## monoclinic HfO2 (P21/c), interstitial Ru, net spin 1 μB at charge -1 and 0 μB at charge -2
r2SCAN + one-dimensional multiphonon theory with HSE06 coupling results
remark: one charge is never the lowest (negative U); such values missed their lab check badly, and real capture can be far faster
direct multiphonon electron capture cross-section at 300 K, charge state -1: 3.5e-18 cm²